Simulation summary

Task: estimate the BEEF-vdW result for neutral antisite Te on the Bi sublattice in LiGeBiTe3 (#156) (24-atom cell, from the pure elements) (remark: doubtful: it includes the strain energy of another functional's geometry).
Answer: ΔE_f 1.38 eV

Q: What does SevenNet-0 (machine-learned potential) give for the (001) facet of RuCuO4 (#14) (10.3 Å film)?
A: The surface energy γ is 0.45 J m-2.

Q: What does rMS-RPBEl give for the (100) facet of CaAu2In2 (#139) (4.3 Å film) (remark: doubtful: it includes the strain energy of another functional's geometry)?
A: The surface energy γ is 0.69 J m-2.

Q: What does HSE06 hybrid DFT give for the (010) facet of Ag2ZnIn2S5 (#8) (6.0 Å film)?
A: The theoretical band gap E_g is 0.80 eV.

Task: estimate the TASK result for the (100) facet of antimony oxysulfide (#36) (3.9 Å film) (remark: doubtful: the cells may differ in a second way, such as a distortion that only some of them made, so their differences needn't come from the stated change).
Answer: theoretical smallest direct gap 2.234 eV

Task: estimate the r2SCAN meta-GGA result for the (110) surface of YSc2Pd3 (P4/mmm) (7.1 Å film).
Answer: E_vac − E_F 3.47 eV

Q: What does HSE06 hybrid DFT give for a neutral N interstitial in Zr3N2S (P63/mmc) (48-atom cell)?
A: The density of electronic states g(E) within roughly 0.4 eV on either side of the Fermi level is 0.267 states/eV per atom.

Task: estimate the PET-MAD-S 1.6 (machine-learned potential) result for the (110) facet of Sc2RhZn (#225) (9.2 Å film).
Answer: surface energy γ 1.43 J m-2

Task: estimate the r2SCAN meta-GGA result for the (110) facet of Hf2NiC (#63) (9.8 Å film).
Answer: E_vac − E_F 3.32 eV

Q: What does WC give for the (100) surface of La2FeAlO6 (I4/m) (5.4 Å film) (remark: not the ground state)?
A: The magnetic moment per atom is 0.50 Bohr magnetons per atom.

Task: estimate the r2SCAN meta-GGA result for a (100)-oriented slab of SrPd2Si2 (about 8 Å thick).
Answer: E_vac − E_F 3.80 eV

Q: What does HISS+SOC give for the (010) surface of PBr5 (Pbcm) (8.8 Å film)?
A: The theoretical band gap E_g is 3.00 eV.